Calculated properties

Compound & Symmetry & System & Theory & Remark & Result \\
\hline
rhombohedral Ca$_4$RhAg$_3$(10$\bar{1}$0) surface & R$\bar{3}$m & 7.3 Å film & r2SCAN & - & computed bandgap 0.00 eV \\
Zr2TiGeO8 & I-4 & Al substituting for Ge, 1 in 4 & PBEsol & doubtful: the moment doesn't fit the electron count, so bands are partly filled on this k-mesh & net spin magnetic moment per cell 0.549 μ_B; largest local spin magnetic moment μ$_{spin}$ 0.034 μ_B \\
rhombohedral SnGe$_3$Te$_4$ & R3m & Hg-for-Ge substitution ($\mathrm{Hg_{Ge}}$), 1 in 12 & r2SCAN & - & substitution energy -0.07 eV \\
monoclinic aluminum orthoniobate (AlNbO$_4$) & C2/c & - & r2SCAN & - & volume per atom 9.5 Å3/atom \\
tetragonal MnAu$_5$In & P4/mmm & - & PBEsol & doubtful & magnetocrystalline anisotropy energy E$_{MCA}$ (positive favors an easy axis) -0.009 meV/atom; E$_{MCA}$/V (easy axis positive) -0.076 MJ/m³ \\
cubic Rb$_2$CaZnF$_6$ & Fm$\bar{3}$m & - & HSE06 & - & computed largest spacing between adjacent energy levels near the Fermi level 7.928 eV; computed HOMO-LUMO gap 7.928 eV \\
Mg$_2$CuNiGe$_2$ & - & (010)-cut slab, about 12 Å thick ({001} on the underlying tetragonal axes), with Cd for the outermost Mg & LDA & - & vacuum work function 4.31 eV \\
monoclinic V$_3$GaO$_8$ & Cm & Ti-for-vanadium substitution ($\mathrm{Ti_{V}}$) (site 1 of 3), 11.1% Ti & r2SCAN & - & unit cell dimension a 12.04 angstrom; b 3.658 angstrom; c-axis lattice parameter 6.465 angstrom; mean distance between the dopant and its 4 nearest neighbours 1.877 angstrom; relative change in volume per atom 1.012 % \\
cubic HfRu$_3$C & Pm$\bar{3}$m & Zr-for-Hf substitution ($\mathrm{Zr_{Hf}}$), 1 in 8 & PBEsol & - & substitution energy 0.12 eV \\
monoclinic TiVW$_4$N$_6$ & Pm & neutral missing W atom ($\mathrm{Va_{W}}$) (site 2 of 4), 24-atom cell & rev-vdW-DF2 & - & electronic DOS in a window of about ±0.4 eV centered on the Fermi energy 0.210 states/eV per atom \\
monoclinic Sn$_3$Ge$_5$Te$_8$ & Cm & - & rev-vdW-DF2 & - & density 6.110 g cm⁻³; mean nearest-neighbour distance 2.824 angstrom; unit cell dimension a 9.209 angstrom; b 8.604 angstrom; c-axis lattice parameter 11.94 angstrom; angle between the a and c axes of the conventional cell 90.46 deg \\
YCu4Al2 & I4/mmm & - & r2SCAN & - & electronic DOS in a window of about ±0.4 eV centered on the Fermi energy 0.345 states/eV per atom \\
LaPtGa2Al & Imm2 & (100) surface, 8.5 Å film & BEEF-vdW & - & vacuum work function 4.03 eV \\
orthorhombic H$_2$MnOCl$_2$(100) surface & Pnma & 13.3 Å film & PBEsol+U & - & computed bandgap 4.01 eV \\
monoclinic Mo$_2$As$_3$(001) surface & P2$_1$/m & 8.6 Å film & PBEsol & - & vacuum work function 4.73 eV \\
monoclinic NbAl$_8$ & C2/m & close pair & vdW-DF3-opt1 & doubtful: it includes the strain energy of another functional's geometry & defect–defect interaction energy (negative if attractive) 0.239 eV \\